MnP-type PtGe, anion: Ge; DFT (r2SCAN); energy change on hydrolysis to give GeH₄: 0.65 eV per H₂O